Task: estimate the HSE06-D3(BJ)//r2SCAN+rVV10 result for the reaction Si-O-H* + SiCl4 → Si-O-SiCl3* + HCl (next cycle's ligand exchange; following O-H* + SiCl4 → O-SiCl3* + HCl and then O-SiCl3* + H2O → O-SiCl2(OH)* + HCl and then O-SiCl2(OH)* + H2O → O-SiCl(OH)2* + HCl and then O-SiCl(OH)2* + H2O → O-Si(OH)3* + HCl; the grafted Si is bonded to one O of the surface) on α-cristobalite SiO₂(101) surface with 4.9 single silanol groups/nm² (computational cell spanning 1.63 nm^2).
Answer: E_LUMO of the reacted slab vs. vacuum (any gas-phase product removed) -1.63 eV